Within PBE, HfZrN [Cmmm, orthorhombic] (-3.6% biaxial strain in the (100) plane) is found to have a largest Zr–ligand distance in the first coordination shell of 2.191 Å and a lattice strain Δd/d0 of the (100) planes of 2.207 %. Within PBE, BaSc2ZrS4 [C2/m] (+0.75% biaxial strain in the (001) plane) is found to have a largest Zr–ligand distance in the first coordination shell of 2.725 Å and a lattice strain Δd/d0 of the (001) planes of -0.674 %.